| Crystal | Case | Theory | Remark | Result |
|---|---|---|---|---|
| β-Si<sub>3</sub>N<sub>4</sub>(0001) passivated by 6.0 NH<sub>2</sub> and 6.0 NH per nm² | etch step (*N)2Si(OH)2 + HCOOH(g) → (*N)Si(OCHO)(OH)2 + *NH (HCOOH breaking the Si-N back bond; once the site has reacted with 1 H2O; the site also has a dative bond to *NH2), 1.50 nm² cell | r2SCAN+rVV10 | - | Si-O separation at the saddle point (bond formed in the reaction) 2.03 Å; N-H separation at the saddle point (bond formed in the reaction) 1.61 Å; interatomic O-H distance in the activated complex (bond cleaved by the reaction) 1.18 Å; interatomic Si-N distance in the activated complex (bond cleaved by the reaction) 3.02 Å; lower limit of the imaginary vibrational frequency at the transition state 1128 cm^-1 |
| α-cristobalite SiO<sub>2</sub>(101) with 4.9 single Si-OH groups per nm² | etch step (*CH2)2(*O)SiF + H2O(g) → (*CH2)(*O)SiF(OH) + *CH3 (H2O breaking the Si-C back bond; CH2 in place of two of the site's O neighbours), 1.63 nm² cell | r2SCAN+rVV10 | - | Si-O separation at the saddle point (bond formed in the reaction) 1.78 Å; C-H separation at the saddle point (bond formed in the reaction) 1.45 Å; interatomic O-H distance in the activated complex (bond cleaved by the reaction) 1.16 Å; interatomic Si-C distance in the activated complex (bond cleaved by the reaction) 2.25 Å; lower limit of the imaginary vibrational frequency at the transition state 1179 cm^-1 |
| amorphous HfO2 with 6.7 OH per nm² | reaction C4H12NSi* + H2O → C4H13NOSi + H* at a full inhibitor layer of bis(dimethylamino)dimethylsilane (bound by SiMe2(NMe2)2 + H* → SiC4H12N* + C2H7N; 1.7 per nm²), 1.19 nm² cell | r2SCAN+rVV10 | one patch of a glass that a learned potential made; the saddle covers only part of the step | d<sub>TS</sub>(Si–O) of the bond formed in the reaction 2.25 Å; d<sub>TS</sub>(H–O) of the bond formed in the reaction 0.97 Å; O–H separation at the saddle point for the bond that breaks 2.51 Å; Si–O separation at the saddle point for the bond that breaks 1.74 Å; lower limit of the transition-state imaginary frequency 121 cm^-1 |
| Si(100)-(2×1) bearing one H and one OH per dimer, with the OH groups lined up along one side of the row | etch step (*Si)2(*SiH)Si(OH) + H2O(g) + H2O(g) → (*Si)2Si(OH)2 + *SiH2 + H2O(g) (H2O breaking the Si-Si dimer bond, with a second H2O as the proton's relay), 1.18 nm² cell | r2SCAN+rVV10 | - | Si-O separation at the saddle point (bond formed in the reaction) 1.74 Å; O-H separation at the saddle point (bond formed in the reaction) 1.16 Å; Si-H separation at the saddle point (bond formed in the reaction) 2.53 Å; O-H distance at the transition state, a bond that the reaction breaks, shorter of two 0.99 Å; O-H distance at the transition state, a bond that the reaction breaks, longer of two 1.24 Å; Si···Si separation in the transition state, a bond that is broken 3.58 Å |
| (OH + H)/Si<sub>0.5</sub>Ge<sub>0.5</sub>(100) (one Si–OH and one Ge–H per dimer, alternate sides of the row) | etch step (*Ge)(*GeH)(*Si)Si(OH) + H2O(g) + H2O(g) → (*GeH)(*Si)Si(OH)2 + *GeH + H2O(g) (H2O breaking the Si-Ge back bond, with a second H2O as the proton's relay), at the Si that starts bonded to O at 1.66, Si at 2.36, Ge at 2.39 and Ge at 2.47 Å, whose 2.39 Å bond breaks, 1.22 nm² cell | r2SCAN+rVV10 | one random arrangement of the alloy | Si-O distance at the transition state (a bond that the reaction forms) 1.70 Å; O-H distance at the transition state (a bond that the reaction forms) 1.03 Å; Ge-H distance at the transition state (a bond that the reaction forms) 1.83 Å; O-H distance at the transition state (a bond that the reaction breaks, shorter of two) 1.20 Å; O-H distance at the transition state (a bond that the reaction breaks, longer of two) 1.48 Å; silicon–germanium separation in the transition state for the bond that breaks 3.50 Å |